Crystal & Space group & System & Theory & Remark & Result \\
\hline
Sc1 Ti3 & #59 & (001) slab, thickness t = 5.2 Å & GAM & doubtful: it includes the strain energy of another functional's geometry & surface energy 2.1 J/m2 \\
Ti3Ir2Ge3 & P-62m & - & r2SCAN meta-GGA & - & lattice constant a 7.073 Å; lattice constant c 2.919 Å; density 9.793 g/cm³; mean distance to the nearest neighbour 2.604 Å; shortest distance between two atoms 2.552 Å \\
Ag1 Pt8 & #162 & (0001) slab, thickness t = 13.6 Å & rMS-RPBEl & - & work function 5.6 eV \\
S6 Ti1 Zr2 & - & neutral S vacancy (V$_{\mathrm{S}}$) (next to 2 Ti and 1 Zr) in a sheet, 27 atoms per supercell & HSE06 hybrid DFT & doubtful: a hybrid seldom loses a moment, so this one has probably kept a false state from its start & computed widest gap near the Fermi level 0.863 eV; net spin moment of the cell 0.000 μB; largest spin moment on one atom 0.590 μB \\
O8 P2 Sr1 Ti1 & #15 & P-site Si (Si$_{\mathrm{P}}$), 1 in every 8 substituted & r2SCAN+D3(BJ)-ATM & doubtful: it includes the strain energy of another functional's geometry & substitution energy 1.5 eV \\
Mg1 Se2 Te6 Zn7 & #1 & neutral interstitial Te (Te$_{\mathrm{i}}$), 32-atom simulation cell, with respect to the elemental phases & r2SCAN meta-GGA & - & formation energy 2.3 eV \\
triiron aluminide (Fe$_3$Al) & #139 & (100) slab, thickness t = 8.0 Å & GGA-PBEsol & - & magnetic moment 1.6 μB/atom \\
KAlSiO4 & I-4 & neutral Al vacancy, 28-atom cell, from the pure elements & r2SCAN meta-GGA & - & formation energy 14.2 eV \\